Computed values

Cr2GeC [R-3m] / r²SCAN / bare Drude plasma energy: 3.26 eV / unscreened plasma energy (minimum over polarisation directions): 1.14 eV / ħω of the lowest plasmon: 15.42 eV / solar-weighted absorptance of an optically thick sample: 44 % / luminous transmittance of a 10 nm thick film: 20 % / spectral width of the indefinite-permittivity range: 0.03 eV
AgAu7In2Bi2 [C2/m] / r²SCAN / interband part of Im ε(ω) at a photon energy of 0.5 eV: 158 / interband part of Im ε(ω) at a photon energy of 0.75 eV: 91 / interband part of Im ε(ω) at a photon energy of 1 eV: 54 / interband part of Im ε(ω) at a photon energy of 1.25 eV: 39 / interband part of Im ε(ω) at a photon energy of 1.5 eV: 26 / interband part of Im ε(ω) at a photon energy of 2 eV: 13
potassium erbium double sulfate (KEr(SO$_4$)$_2$) [P2$_1$/c, no. 14] / HSE (remark: 4f levels left out) / theoretical lowest direct bandgap: 8.03 eV
RhRuScTa [F$\bar{4}$3m, no. 216] / r²SCAN / partial DOS of Sc 3d states at E$_F$ per eV and Sc atom: 0.40 / partial DOS of Ta 5d states at E$_F$ per eV and Ta atom: 0.90 / partial DOS of Ru 4d states at E$_F$ per eV and Ru atom: 0.57 / partial DOS of Rh 4d states at E$_F$ per eV and Rh atom: 0.91
Ni$_5$Ta [Cmmm, no. 65] / r²SCAN / ΔE$_f$: -0.20 eV/atom
C$_7$H$_2$BrCl$_2$N [P2$_1$/c, no. 14] / r²SCAN+rVV10 / average volume per atom: 15.1 Å³/atom
NbNi$_9$Y$_2$ [P4/mmm, no. 123] / r²SCAN / nearest-neighbour bond length d(Nb–Ni): 2.54 Å / distance between nearest nickel atoms: 2.54 Å / nearest-neighbour bond length d(Y–Ni): 2.65 Å
Mg2Pd3Cu3 [Pmmm] / r²SCAN / mean Bader effective charge Q$_B$ of Mg: 1.60 e / mean Bader effective charge Q$_B$ of Pd: -0.87 e / mean Bader effective charge Q$_B$ of Cu: -0.20 e
BiCr$_2$CuO$_8$ [I$\bar{4}$m2, no. 119] / r²SCAN+U / energy above the hull (EAH): 85 meV/atom / mass per unit volume: 5.31 g/cm^3 / DFT+SOC formation energy: -1.397 eV/atom
indium(III) nitride (InN) [F$\bar{4}$3m, no. 216] / r²SCAN / modulus of elasticity in shear: 54.8 GPa / elastic modulus (E): 145 GPa / Poisson's ratio: 0.33 / mass per unit volume: 6.85 g/cm^3 / bulk modulus (K): 139 GPa / A$_U$: 1.5 [experimental value: density = 6.97 g/cm³ (cubic, X-ray); InN (wurtzite, P63mc): bulk modulus = 140 GPa (X-ray)]
Li$_2$O$_4$PbRb$_2$ [C2/m, no. 12] / r²SCAN shifted to the HSE06 gap / refractive index n (λ → ∞): 1.92 / electronic part of the relative permittivity (ε$_{el}$): 3.69 / refractive index at 589 nm: 1.99 / birefringence Δn at long wavelengths: 0.092 / optical birefringence at 589 nm: 0.107 / ν$_d$: 16
AuInTi$_6$ [Pm$\bar{3}$, no. 200] / r²SCAN / theoretical energy gap including spin-orbit interaction: 0.00 eV
AsBa$_3$Br$_2$ [Immm, no. 71] / r²SCAN+rVV10 / colour parameter L*: 47 / a* coordinate in CIELAB color space: -6 / CIELAB b* (+ yellow, − blue): -5 / chroma in the CIE L*a*b* colour space: 8
Ge$_2$La$_2$Si [C2/m, no. 12] / r²SCAN / modulus of elasticity in shear: 36.0 GPa / elastic modulus (E): 92.1 GPa / Poisson's ratio: 0.28 / mass per unit volume: 6.06 g/cm^3 / bulk modulus (K): 69.2 GPa / A$_U$: 0.80
TaNi3 [P21/m] / r²SCAN / incompressibility: 244 GPa
NiPt3Ag2 [P-3m1] / r²SCAN / bare plasma frequency ω$_{pl}$: 6.77 eV / root mean square (RMS) electron velocity on the Fermi surface: 7.04 ×10⁵ m/s / product of electrical resistivity ρ and carrier mean free path λ: 8.15 ×10⁻¹⁶ Ω m² / lowest free-carrier plasma energy: 5.29 eV / largest principal value of ω$_p$: 7.40 eV / ρ$_{0λ}$ along the best axis: 6.79 ×10⁻¹⁶ Ω m²
AuCeSn [P6$_3$mc, no. 186] / r²SCAN / energy above the hull (EAH): 0.0 meV/atom / E$_{coh}$ per atom: 4.45 eV/atom / mass per unit volume: 9.92 g/cm^3 / DFT+SOC formation energy: -0.912 eV/atom
CoFr$_2$O$_3$ [Cmcm, no. 63] / r²SCAN+U / hole eff. mass (b direction): 7.8 m0 / a-axis hole effective mass: 14 m0 / hole effective mass along the c axis: 15 m0
AgAuCuPd [P4mm, no. 99] / r²SCAN / absorption cross section per unit volume of a small sphere in water from 400 to 700 nm: 23 μm²/μm³ / absorption cross section per unit volume of a small sphere in water from 700 to 1350 nm: 4.1 μm²/μm³
Ga$_3$Ni$_2$Pd [P4/mmm, no. 123] / r²SCAN / interband part of Im ε(ω) at a photon energy of 3 eV: 8.5 / interband part of Im ε(ω) at a photon energy of 5 eV: 11
AgAu$_2$Hf [Pmmn, no. 59] / r²SCAN / reflectance at 450 nm: 49 % / reflectance at 550 nm: 50 % / reflectance at 633 nm: 58 % / reflectance at 650 nm: 58 %
K6CdO4 [P63mc] / r²SCAN / conduction-band effective mass: 0.45 m0
O$_4$Se$_3$Y$_4$ [Amm2, no. 38] / HSE / theoretical lowest direct bandgap: 2.01 eV / theoretical energy gap including spin-orbit interaction: 2.01 eV
Ga$_4$MoRh$_5$ [P4/mmm, no. 123] / r²SCAN / occupation n_4p per Ga atom: 2.1 / occupied Ga 4p band center relative to the Fermi level: -4.78 eV
Ca$_5$Zn$_4$ [C2/m, no. 12] / r²SCAN (remark: metallic, and in good metals electrons carry most of the heat) / Pugh's ductility index (B/G): 3.12 / longitudinal elastic wave velocity (v$_l$): 3.49 km s⁻¹ / shear sound velocity: 1.66 km s⁻¹ / Debye-averaged speed of sound: 1.86 km s⁻¹ / Θ$_D$: 183 K / theoretical minimum κ$_L$: 0.41 W m⁻¹ K⁻¹
As$_2$RuSc$_6$ [P$\bar{6}$2m, no. 189] / r²SCAN / wavelength of the dip in R(λ): 550 nm / reflectance at the dip minimum: 35 %
Sc3Pt5 [Cmmm] / r²SCAN / elastic constant C$_{44}$: 30.9 GPa / elastic constant C$_{55}$: 42.2 GPa / elastic constant C$_{66}$: 98.6 GPa
CsRb2Ag3Sb2 [R-3m] / r²SCAN+rVV10 / occupation n_5s per Sb atom: 1.7 / mean energy of the filled antimony 5s states measured from the valence band edge: -8.20 eV / occupation n_5p per Sb atom: 4.4 / mean energy of the filled antimony 5p states measured from the valence band edge: -1.08 eV
Pt$_2$Sn$_2$Zn$_3$ [P6$_3$/mmc, no. 194] / r²SCAN / mean Bader effective charge Q$_B$ of Pt: -1.30 e / mean Bader effective charge Q$_B$ of Zn: 0.42 e / mean Bader effective charge Q$_B$ of Sn: 0.68 e
Pt$_3$Zn [C2/m, no. 12] / r²SCAN / ΔE$_f$: -0.32 eV/atom
Ba$_2$F$_6$O$_2$ [P$\bar{1}$, no. 2] / r²SCAN shifted to the HSE06 gap / theoretical absorption onset energy minus bandgap: 0.00 eV / lowest photon energy with direct absorption coefficient α$_{dir}$ ≥ 10 μm⁻¹: 2.32 eV / direct optical absorption coefficient α at λ = 589 nm: 0.00 per μm / ideal PCE at 0.5 μm absorber thickness (direct transitions only): 16.3 %
BaBi$_2$CaMg [Cmc2$_1$, no. 36] / r²SCAN+rVV10 / elastic constant C$_{44}$: 16.0 GPa / elastic constant C$_{55}$: 23.9 GPa / elastic constant C$_{66}$: 36.0 GPa